DFT results

amorphous Ga-Zn mixed oxide with a molar Ga-to-Zn ratio of 1:5, O atom (of a hydroxyl; neighbours Zn at 2.01 Å (which has 4 O), Zn at 2.01 Å (4 O), Zn at 2.04 Å (4 O); H at 0.977 Å; 0.98 Å from the defect) at interstitial H (charge +1; as a hydroxyl; nearest metals Zn at 2.4 Å, Zn at 2.5 Å, Zn at 2.6 Å, Zn at 2.6 Å and Ga at 2.8 Å), broadened by 1 eV, energy scale aligned to the experimental peak of ZnO
functional: LAK with a full core hole on r2SCAN geometries
remark: such values missed their lab check; a learned potential made the glass
O K-edge absorption onset at a cross section of 0.25 Mb: 533.89 eV
absorption-weighted mean photon energy ⟨E⟩ at the O K edge from 528 to 548 eV: 539.42 eV
X-ray absorption peak energy Ep (O K edge, 1st of 2 peaks): 536.4 eV
energy of the 2nd of 2 maxima in the oxygen K-edge X-ray absorption spectrum: 538.7 eV

amorphous InGaZnO4 of low density (5.24 g/cm³), O atom (neighbours Ga at 1.85 Å (which has 4 O), Zn at 1.98 Å (4 O), In at 2.17 Å (6 O)), defect-free, quenched sample 8, 1 eV broadening, energy scale calibrated to ZnO's measured peak
functional: LAK with a full core hole on r2SCAN geometries
remark: such values missed their lab check; a learned potential made the glass
O K-edge absorption onset at a cross section of 0.25 Mb: 531.39 eV
absorption-weighted mean photon energy ⟨E⟩ at the O K edge from 528 to 548 eV: 538.33 eV
X-ray absorption peak energy Ep (O K edge, 1st of 2 peaks): 535.3 eV
energy of the 2nd of 2 maxima in the oxygen K-edge X-ray absorption spectrum: 537.5 eV

a-InGaZnO (In:Ga:Zn = 2:1:3), O atom (neighbours Zn at 1.92 Å (which has 4 O), In at 2.04 Å (5 O), In at 2.06 Å (6 O)), undefected host, quenched structure no. 1, broadening width 1 eV, energies corrected to reproduce the experimental peak in ZnO
functional: r2SCAN with half a core hole
remark: such values missed their lab check; a learned potential made the glass
O K-edge absorption onset at a cross section of 0.25 Mb: 531.08 eV
absorption-weighted mean photon energy ⟨E⟩ at the O K edge from 528 to 548 eV: 538.75 eV
X-ray absorption peak energy Ep (O K edge, 1st of 3 peaks): 534.4 eV
energy of the 2nd of 3 maxima in the oxygen K-edge X-ray absorption spectrum: 536.3 eV
oxygen K-edge NEXAFS peak position (3rd peak out of 3): 538.9 eV

amorphous In-Zn mixed oxide with a molar In-to-Zn ratio of 1:2, O atom (neighbours Zn at 1.97 Å (which has 4 O), Zn at 1.99 Å (5 O), Zn at 2.11 Å (4 O), In at 2.15 Å (6 O)), undefected host, quenched structure no. 5, broadening width 1 eV, energies corrected to reproduce the experimental peak in ZnO
functional: r2SCAN with half a core hole
remark: such values missed their lab check; a learned potential made the glass
O K-edge absorption onset at a cross section of 0.25 Mb: 531.75 eV
absorption-weighted mean photon energy ⟨E⟩ at the O K edge from 528 to 548 eV: 538.68 eV
X-ray absorption peak energy Ep (O K edge, 1st of 2 peaks): 534.6 eV
energy of the 2nd of 2 maxima in the oxygen K-edge X-ray absorption spectrum: 538.3 eV

amorphous In-Ga-Zn oxide (In:Ga:Zn = 3:1:1), O atom (neighbours In at 2.04 Å (which has 4 O), In at 2.05 Å (6 O), In at 2.10 Å (5 O)), defect-free, quenched sample 6, 1 eV broadening, energy scale calibrated to ZnO's measured peak
functional: LAK with a full core hole on r2SCAN geometries
remark: such values missed their lab check; a learned potential made the glass
O K-edge absorption onset at a cross section of 0.25 Mb: 531.70 eV
absorption-weighted mean photon energy ⟨E⟩ at the O K edge from 528 to 548 eV: 538.28 eV
X-ray absorption peak energy Ep (O K edge, 1st of 3 peaks): 533.3 eV
energy of the 2nd of 3 maxima in the oxygen K-edge X-ray absorption spectrum: 537.9 eV
oxygen K-edge NEXAFS peak position (3rd peak out of 3): 546.5 eV

a-InGaZnO (In:Ga:Zn = 4:2:3), O atom (neighbours Ga at 1.86 Å (which has 4 O), In at 2.18 Å (6 O), In at 2.18 Å (6 O)), undefected host, quenched structure no. 5, broadening width 1 eV, energies corrected to reproduce the experimental peak in ZnO
functional: r2SCAN with a full core hole
remark: such values missed their lab check; a learned potential made the glass
O K-edge absorption onset at a cross section of 0.25 Mb: 532.02 eV
absorption-weighted mean photon energy ⟨E⟩ at the O K edge from 528 to 548 eV: 538.20 eV
X-ray absorption peak energy Ep (O K edge, 1st of 3 peaks): 533.6 eV
energy of the 2nd of 3 maxima in the oxygen K-edge X-ray absorption spectrum: 536.7 eV
oxygen K-edge NEXAFS peak position (3rd peak out of 3): 538.9 eV

a-InGaZnO (In:Ga:Zn = 2:2:1), O atom (neighbours Ga at 1.96 Å (which has 4 O), Zn at 2.01 Å (4 O), Zn at 2.09 Å (4 O), In at 2.14 Å (5 O)), undefected host, quenched structure no. 5, broadening width 1 eV, energies corrected to reproduce the experimental peak in ZnO
functional: r2SCAN with a full core hole
remark: such values missed their lab check; a learned potential made the glass
O K-edge absorption onset at a cross section of 0.25 Mb: 532.51 eV
absorption-weighted mean photon energy ⟨E⟩ at the O K edge from 528 to 548 eV: 538.19 eV
X-ray absorption peak energy Ep (O K edge, 1st of 3 peaks): 534.6 eV
energy of the 2nd of 3 maxima in the oxygen K-edge X-ray absorption spectrum: 537.7 eV
oxygen K-edge NEXAFS peak position (3rd peak out of 3): 543.9 eV

amorphous Ga-Zn mixed oxide with a molar Ga-to-Zn ratio of 2:1, O atom (of those within 4 Å) whose 1s level changes most at an O vacancy (charge 0)
functional: r2SCAN with half a core hole
remark: such values missed their lab check; a learned potential made the glass; some sites include a lasting rearrangement of the glass
arithmetic mean of the oxygen K-edge onsets of 32 sites (defined at 0.25 Mb, 1 eV spectral broadening, energy axis calibrated with the measured ZnO peak): 532.31 eV
lowest O K-edge XAS onset energy among 32 sites (at a cross section of 0.25 Mb, broadened by 1 eV, aligned to the experimental ZnO peak): 531.16 eV
upper end of the range of oxygen K-edge onsets across 32 sites (defined at 0.25 Mb, 1 eV spectral broadening, energy axis calibrated with the measured ZnO peak): 533.13 eV
1σ(E_onset) for O K-edge absorption over 32 sites: 0.50 eV
⟨E_onset⟩ of O K-edge XAS over the 11 sites bound to 2 Ga and 1 Zn (σ = 0.25 Mb, 1 eV smearing, energy scale set by the measured ZnO peak): 532.20 eV
O K-edge XAS onset energy averaged over the 13 sites coordinated by 3 Ga (at a cross section of 0.25 Mb, broadened by 1 eV, aligned to the experimental ZnO peak): 532.57 eV

amorphous Ga-Zn oxide (Ga:Zn = 1:1), O atom (neighbours Ga at 1.81 Å (which has 4 O), Zn at 1.89 Å (4 O), Zn at 1.90 Å (4 O)), defect-free, quenched sample 3, 1 eV broadening, energy scale calibrated to ZnO's measured peak
functional: LAK with a full core hole on r2SCAN geometries
remark: such values missed their lab check; a learned potential made the glass
O K-edge absorption onset at a cross section of 0.25 Mb: 532.14 eV
absorption-weighted mean photon energy ⟨E⟩ at the O K edge from 528 to 548 eV: 538.48 eV
X-ray absorption peak energy Ep (O K edge, 1st of 2 peaks): 535.1 eV
energy of the 2nd of 2 maxima in the oxygen K-edge X-ray absorption spectrum: 540.1 eV

amorphous In-Ga-Zn oxide (In:Ga:Zn = 1:3:2), O atom (neighbours Ga at 1.88 Å (which has 4 O), Zn at 1.99 Å (4 O), Zn at 2.08 Å (5 O), Zn at 2.20 Å (4 O); 2.79 Å from the defect) at an O vacancy (charge 0; the missing O was bonded to 2 In and 2 Zn; nearest metals Zn at 1.4 Å, In at 1.8 Å, Zn at 2.3 Å, In at 3.1 Å and Zn at 3.2 Å), 1 eV broadening, energy scale calibrated to ZnO's measured peak
functional: LAK with a full core hole on r2SCAN geometries
remark: such values missed their lab check; a learned potential made the glass
O K-edge absorption onset at a cross section of 0.25 Mb: 532.07 eV
absorption-weighted mean photon energy ⟨E⟩ at the O K edge from 528 to 548 eV: 538.75 eV
X-ray absorption peak energy Ep (O K edge, 1st of 5 peaks): 533.6 eV
energy of the 2nd of 5 maxima in the oxygen K-edge X-ray absorption spectrum: 537.8 eV
oxygen K-edge NEXAFS peak position (3rd peak out of 5): 541.6 eV
4th peak energy in O K-XANES (of 5 peaks): 544.9 eV

a-InGaZnO (In:Ga:Zn = 2:3:1), O atom (neighbours Ga at 1.84 Å (which has 4 O), Ga at 1.97 Å (4 O), In at 2.20 Å (5 O), In at 2.29 Å (6 O)), undefected host, quenched structure no. 6, broadening width 1 eV, energies corrected to reproduce the experimental peak in ZnO
functional: r2SCAN with a full core hole
remark: such values missed their lab check; a learned potential made the glass
O K-edge absorption onset at a cross section of 0.25 Mb: 532.77 eV
absorption-weighted mean photon energy ⟨E⟩ at the O K edge from 528 to 548 eV: 538.53 eV
X-ray absorption peak energy Ep (O K edge, 1st of 3 peaks): 534.3 eV
energy of the 2nd of 3 maxima in the oxygen K-edge X-ray absorption spectrum: 537.0 eV
oxygen K-edge NEXAFS peak position (3rd peak out of 3): 542.9 eV

a-InGaZnO (In:Ga:Zn = 3:2:1), O atom (neighbours Ga at 2.00 Å (which has 6 O), Zn at 2.02 Å (4 O), In at 2.19 Å (5 O), In at 2.35 Å (5 O)), undefected host, quenched structure no. 2, broadening width 1 eV, energies corrected to reproduce the experimental peak in ZnO
functional: r2SCAN with half a core hole
remark: such values missed their lab check; a learned potential made the glass
O K-edge absorption onset at a cross section of 0.25 Mb: 531.08 eV
absorption-weighted mean photon energy ⟨E⟩ at the O K edge from 528 to 548 eV: 538.53 eV
X-ray absorption peak energy Ep (O K edge, 1st of 2 peaks): 532.6 eV
energy of the 2nd of 2 maxima in the oxygen K-edge X-ray absorption spectrum: 539.5 eV